We ran r²SCAN on the Frank partial of interstitial type in Ge (germanium) (Fd-3m, no. 227) (Burgers vector 1/3⟨111⟩, line along ⟨110⟩, fault plane (111), core structure: 5/7 ring, with every atom fourfold, dipole array with cores 20 Å apart) (remark: the same calculation in HSE06 missed its lab check; the cell has little or no gap, so it may not be converged; bands overlap or are partly filled) and found that its highest occupied electronic state referenced to the bulk valence band edge (bulk E_g = 0.34 eV) is 0.04 eV and its lowest empty electronic level referenced to the bulk E_v (E_g,bulk = 0.34 eV) is 0.03 eV.
We ran r²SCAN on the Frank–Shockley partial in InN (indium(III) nitride) (P6₃mc, no. 186) (partial with b = 1/6⟨2-203⟩ bounding a (0001) stacking fault, ξ ∥ ⟨11-20⟩, lowest-energy core of those found, dipole supercell with cores 15 Å apart) (remark: the same calculation in HSE06 missed its lab check; the cell has little or no gap, so it may not be converged; bands overlap or are partly filled) and found that its highest occupied level relative to the bulk VBM, over both cores (bulk band gap 0.08 eV) is 0.95 eV and its energy of the lowest empty state with respect to the top of the bulk valence band, taken over both cores, at a bulk energy gap of 0.08 eV is 1.00 eV.
When the 90° Shockley partial in ZnS (zinc(II) sulfide) (F-43m, no. 216) (Burgers vector 1/6⟨112⟩, line along ⟨110⟩, glide plane (111), core structure: glide set, unreconstructed, dipole array with cores 18 Å apart) is calculated with r²SCAN (remark: the same calculation in HSE06 missed its lab check), the highest occupied level relative to the bulk VBM, over both cores (bulk band gap 2.71 eV) is 1.62 eV and the energy of the lowest empty state with respect to the top of the bulk valence band, taken over both cores, at a bulk energy gap of 2.71 eV is 2.12 eV.
We ran dielectric-dependent r2SCAN hybrid on r2SCAN geometries on the perfect screw dislocation in BP (boron phosphide) (F-43m, no. 216) (Burgers vector 1/2⟨110⟩, line along ⟨110⟩, core structure: glide set, reconstructed with a double period, dipole array with cores 16 Å apart) (remark: the same calculation in HSE06 missed its lab check) and found that its highest occupied electronic state referenced to the bulk valence band edge (bulk E_g = 2.0 eV) is 0.17 eV and its lowest empty electronic level referenced to the bulk E_v (E_g,bulk = 2.0 eV) is 1.70 eV.